First-principles data

Formula; Symmetry; Theory; Remark; Result
GaLaZn; P4/nmm; HISS; without LO-TO splitting; highest zone-center phonon 185 cm⁻¹
Ga2In2SSe3; Pm; HLE17; -; hole mass (harmonic mean over directions) 0.398 m_e
AlAs2In2N; Cm; r2SCAN; -; lowest optical phonon at the zone centre (negative if imaginary) 69.30 cm⁻¹
GaMgPdY; F-43m; PET-MAD-S 1.6 (machine-learned potential); -; formation energy -0.67 eV per atom